ordered HfGe0.5Si0.5O4 in P-4m2, biaxial ε_∥ = +0.5%, (001) plane | HSE06@PBE | calculated E_g 4.38 eV
sodium scandium indium chloride Na2ScInCl6 in R3, R3 ordered phase, 100% dissimilar pairs | r2SCAN | calculated E_g 2.87 eV
Mo4ReS9Te in Cm | HSE03 | calculated E_g 0.00 eV
C14H24N2NiO15P4 in C2/c, biaxial ε_∥ = +1%, (001) plane | N12-SX | calculated E_g 4.04 eV